Calculated properties

crystal & functional & remark & thermochemical threshold Eth(0 K) [eV] \\
\hline
gas-phase DI process e⁻ + NbO(OH)2 → 2e⁻ + NbO(OH)⁺ + OH & B2GP-PLYP-D3(BJ)//ωB97X-D3(BJ) & not checked against measurements & 12.59 \\